Computed values

[ωB97M-V//ωB97X-D3(BJ)] gas-phase dissociation RuCpEt(CO)2⁺ → RuCpEt(CO)⁺ + CO (remark: not checked against measurements): D(0 K) = 0.81 eV
[r2SCAN on r2SCAN+rVV10 geometries] bare (0001) surface of α-Al2O3, C atom (bonded to 3 H and C; C-C 1.55 Å; one of 3 alike) of intact adsorbed W(NtBu)2(NMe2)2, coverage 0.73 per nm²: Bader atomic charge q(C) in the electronic ground state = -0.04 e, Bader charge on core-ionised C, counting the hole's positive charge = -1.10 e, change in adsorbate Bader electron population from the ground state to the core-hole state (overestimates electron transfer) = 0.17, CLS_max − CLS_min for C 1s over like atoms (initial state) = 0.12 eV
[scalar-relativistic ωB97M-V] two-atom system of uncharged Ga and Bi in free space, lowest electronic state found, relative to the separate atoms (remark: not checked against measurements; lacks spin-orbit coupling, which matters here): pair potential V(r) at r = 1.1 Å = 134.5 eV, pair potential V(r) at r = 1.2 Å = 85.09 eV, pair potential V(r) at r = 1.3 Å = 54.43 eV, pair potential V(r) at r = 1.4 Å = 35.01 eV, pair potential V(r) at r = 1.5 Å = 22.47 eV, pair potential V(r) at r = 1.6 Å = 14.27 eV
[r2SCAN with half a core hole] non-crystalline In–Ga–Zn oxide with [In]:[Ga]:[Zn] = 4:2:3, O atom (of a hydroxyl; neighbours Ga at 1.93 Å (which has 4 O), In at 2.28 Å (6 O); H at 1.010 Å; 1.01 Å from the defect) at interstitial H (charge +1; as a hydroxyl; nearest metals Ga at 2.4 Å, In at 2.7 Å, Ga at 2.8 Å, In at 2.8 Å and In at 2.8 Å), 1 eV broadening, energy scale calibrated to ZnO's measured peak (remark: not checked against measurements; a learned potential made the glass): O K-edge absorption intensity at the top of peak 1 of 2 (as a cross section) = 0.77 Mb, σ_peak (O K-edge, 2nd of 2 peaks) = 1.40 Mb
[transition-state theory on optB88-vdW//r2SCAN+rVV10] clean W(110) surface, reaction MoCl5 → MoCl4* + Cl* at a full inhibitor layer of trimethylamine (bound by NMe3 → C3H8N* + ½ H2; 3.4 per nm²), 1.48 nm² cell, gas at 10 Pa (remark: not checked against measurements; with estimated vibrations): activation energy of the reaction from the adsorbed state, from the local Arrhenius slope at 400 °C = 0.31 eV, log10(k/s⁻¹) from the adsorbed state at 400 °C = 10.9, base-10 logarithm of the reverse rate coefficient in s⁻¹ at 400 °C = 12.6, log10 of the forward rate per site in s⁻¹ at 400 °C, ignoring the reverse reaction = 4.1
[ωB97M-V//r2SCAN+rVV10] TaCl5 adsorbed on the hydrogen-terminated Si0.5Ge0.5(100) surface with a (2×1) dimer reconstruction and a single H on each dimer atom, coverage 0.82 per nm², intact (remark: not checked against measurements; one random arrangement of the alloy): adsorption energy, negative when adsorption is favourable = -0.89 eV
[RPBE on rescaled PBEsol geometries] Ru in P63/mmc, A-B-A-B sequence of close-packed steps on the (0001)-oriented surface, unreconstructed, one layer high, from the vicinal (01-19) surface with terraces 10.5 Å wide, mean of two alternating steps (remark: such dipoles came out smaller than the few measured ones): step-induced dipole moment μ per edge repeat (μ > 0 lowers the work function) = 0.183 D
[r2SCAN with a full core hole] reduced-density amorphous InGaZnO4 (ρ = 5.24 g cm⁻³), O atom (of a hydroxyl; neighbours Zn at 2.03 Å (which has 4 O), Zn at 2.11 Å (4 O), Zn at 2.12 Å (4 O); H at 0.971 Å; 0.97 Å from the defect) at interstitial H (charge +1; as a hydroxyl; nearest metals Zn at 2.5 Å, Zn at 2.6 Å, Zn at 2.6 Å, In at 2.7 Å and In at 3.2 Å), 1 eV broadening, energy scale calibrated to ZnO's measured peak (remark: not checked against measurements; a learned potential made the glass; includes a lasting rearrangement of the glass): O K-edge absorption intensity at the top of peak 1 of 2 (as a cross section) = 1.34 Mb, σ_peak (O K-edge, 2nd of 2 peaks) = 1.18 Mb
[r2SCAN on r2SCAN+rVV10 geometries] free-standing (001) slab of polar orthorhombic (Pca21) HfO2 with 6 cation layers, polar axis c, 1×2 cell, with 2 × (OH⁻ added on the positive face and H⁺ added on the negative face), doped with 2 Dy for Hf and 1 O vacancy per 52 Å² cell, dopants in the outermost cation layer at the polarization's positive face (remark: not checked against measurements; includes a lasting rearrangement of the host; sensitive to the arrangement of H): change in vacuum-level discontinuity on dopant incorporation (surface with positive polarization charge minus surface with negative polarization charge) = 0.09 eV
[HSE06 ΔSCF on r2SCAN geometries] HfZrO4 in Pc, vacancy-Si pair (v_O–Si_Hf), polar orthorhombic phase, Hf and Zr in alternate (001) planes, charge -2, on the O site with 2 Hf at 2.04 to 2.13 Å and 1 Zr at 2.17 Å, atom: Hf with 6 O at 2.05 to 2.42 Å and 1 Si at 2.89 Å, 2.1 Å from the defect (remark: such values missed their lab check, which had only other elements; the frozen core may make Hf's shifts 10 to 20% too large): Hf 4f core-level shift (CLS) referenced to the ideal bulk crystal = -1.00 eV
[r2SCAN+rVV10] P4mm BaTiO3(001) slab between two RuO2-terminated SrRuO3(001) electrodes held at the same potential, 17 cation planes thick, ending in BaO, at -2% biaxial strain, cubic perovskite SrRuO3 strained to fit the film, abrupt single-domain model, planes counted from the interface that the polarization points away from (remark: not checked against measurements): PDOS of cation plane 1 at the Fermi level = 0.018 per eV per cation, PDOS of cation plane 2 at the Fermi level = 0.0063 per eV per cation, PDOS of cation plane 3 at the Fermi level = 0.00044 per eV per cation, PDOS of cation plane 4 at the Fermi level = 8.1e-05 per eV per cation, PDOS of cation plane 5 at the Fermi level = 3.1e-06 per eV per cation, PDOS of cation plane 6 at the Fermi level = 2.1e-06 per eV per cation
[HSE06] zinc-blende SiC, O substituting for C (O_C), in its lowest form at each charge (remark: not checked against measurements): diagonal component of the isotropic elastic dipole tensor, P11 = P22 = P33 (charge state +2, EF at VBM, positive for lattice expansion) = -2.3 eV
[B3LYP-D4/C-PCM with 12 explicit outer waters] [Mn(C3H4N2)(H2O)5]²⁺(aq), octahedral, sextet, ligand bound by 1 ring N, protonated at ring N; ligand, in any protonation state: imidazole: dav(Mn–N_ring) = 2.195 Å, mean Mn–O(aqua) distance = 2.244 Å, number of hydrogen bonds donated to outer-sphere water molecules = 9, number of H-bonds accepted by the solute from the outer waters = 3
[scalar-relativistic MP2] two-atom system of uncharged He and Ti in free space, lowest electronic state found, head-on collision, by centre-of-mass energy (remark: not checked against measurements): closest-approach distance at 1000 eV = 0.2101 Å, closest-approach distance at 3000 eV = 0.1082 Å
[RPBE] Si in Fd-3m, periodically ordered alloy containing 1 As_Si per 32 Si lattice sites, neutral Si31As cell of symmetry I-43m, in tension along [111], other stresses relaxed: σ_true at 15% tensile strain = 15.9 GPa, σ_true at 17.5% tensile strain = 16.1 GPa, σ_true at 18.8% tensile strain = 16.0 GPa, σ_true at 20% tensile strain = 14.5 GPa
[B2GP-PLYP-D3(BJ)//ωB97X-D3(BJ)] BHF + Cl channel of gas-phase BHFCl dissociation (remark: not checked against measurements): BDE(0 K) = 5.23 eV